DFT results

compound & symmetry & case & method & remark & result & measured \\
\hline
Nb2PdIn & Fm-3m & - & r2SCAN meta-GGA & - & volume 18.1 Å³ per atom & - \\
Ga2Zr & Cmmm & - & r2SCAN+rVV10 & - & bulk modulus 113 GPa & - \\
AlGaCu2S4 & I-4 & - & DD-r2SCANH with spin-orbit coupling & - & excess of the least direct gap over the band gap by DD-r2SCANH 0.00 eV & - \\
FeCuBi2O6 & R3 & - & HSE06 hybrid DFT & - & calculated band gap 1.41 eV & - \\
Si(CN2)2 (silicon dicarbodiimide) & Pn-3m & S in an interstitial position (S_i) & the study of a defect (r2SCAN, against HSE06's band edges) & - & defect's formation energy in mid-gap, under the growth that favours it 2.14 eV; interstitial's formation energy in mid-gap, from its element 2.14 eV & - \\
Cd2MgSeS2 & Cc & - & r2SCAN+rVV10 & - & magnetic moment 0.00 μB per atom & - \\
VCaSiO5 & P21/c & - & r2SCANh & - & magnetic moment 0.00 μB per atom & - \\
Gd2S3-type Y2O3 & Pnma & (100) surface & r2SCAN meta-GGA & - & surface energy 0.90 J/m² & Y2O3 (cubic, Ia-3): mean surface energy 1.66 J/m² (surface enthalpy) \\
Sn3Ca9O2 & P-3m1 & start: HSE06 & GW (G0W0 from HSE06) & - & calculated band gap 0.81 eV & - \\
ordered In0.875Al0.125As & F-43m & Mg-on-In substitution (Mg_In) & a hydrogen-like model (on r2SCAN+rVV10's band mass) & a hydrogen-like estimate & defect's deepest level, from the nearer band edge 0.04 eV; Mg's acceptor level above the valence-band top 0.04 eV & - \\
BaTa2O6 (barium metatantalate) & P-31m & - & r2SCAN meta-GGA & - & electronic permittivity 3.70; lowest optical vibration at Γ 17 cm⁻¹; highest vibration at Γ, with the longitudinal shift 773 cm⁻¹ & - \\
WCrBa2O6 & I4/mmm & - & r2SCAN+U & - & largest atomic moment 2.39 μB; magnetisation 0.00 T; lead of parallel spins over the best other order -82 meV per magnetic atom & - \\
orthorhombic platinum monogermanide(011) surface & - & - & r2SCAN meta-GGA & - & adsorption energy of H by r2SCAN -0.245 eV; adsorption energy of CO by r2SCAN -0.68 eV; adsorption energy of H less that of CO by r2SCAN 0.44 eV & - \\
Mg7Zn16SnS24 & Pm & - & r2SCANh & - & calculated band gap 2.91 eV & - \\
AlTaO4 (aluminum orthotantalate) & C2/m & - & r2SCAN meta-GGA & - & density 6.41 g/cm³; energy above competing phases 7 meV/atom; cohesive energy 7.02 eV/atom & AlTaO4 (alumotantite, Pbcn): density 7.47 g/cm³ \\
Al2CoHf6(11-20) surface & P-62m & - & r2SCAN meta-GGA & on the first side of (11−20), with the saddle 0.33 eV below the gas & barrier to splitting gaseous H2 in r2SCAN 0 eV & - \\
ScPtIn & P-62m & (30-32) surface & r2SCAN meta-GGA & - & work function 4.01 eV & - \\
Hf3ScN2 & P-3m1 & - & r2SCAN meta-GGA & - & bulk modulus 158 GPa & - \\
Cs2(NO2)(NO3) & Ima2 & - & r2SCAN+rVV10 & - & density 3.75 g/cm³; energy above competing phases 13 meV/atom; cohesive energy 3.91 eV/atom & - \\
trirutile zinc tantalate & - & - & r2SCAN meta-GGA & - & electronic permittivity 5.09; lowest optical vibration at Γ 28 cm⁻¹; highest vibration at Γ, with the longitudinal shift 889 cm⁻¹ & - \\
SnGa5Sb3Te & P1 & - & derived from HSE06, and from the study of doping limits (r2SCAN+rVV10, against HSE06's band edges) & - & span between the two doping limits 0.28 eV & - \\
NiHf2As & P21/m & - & r2SCAN meta-GGA & - & volume 17.0 Å³ per atom & - \\
C2N2 & Pbca & (001) surface, against: Si & band alignment in DD-RSH-CAM (as a correction to r2SCAN+rVV10) & about 0.5 eV more on a face of like energy & barrier for holes from silicon by DD-RSH-CAM 5.60 eV & - \\
ordered Ba0.5Ca0.5Te2 & P4/nbm & - & a search for surface states (r2SCAN+rVV10) & may differ on a face or cut of like energy; a narrow gap among heavy atoms, without spin-orbit coupling & calculated reach of empty surface states into the gap 0.05 eV; calculated reach of filled surface states into the gap 0.00 eV; calculated part of the gap that surface states fill 0.05 eV & - \\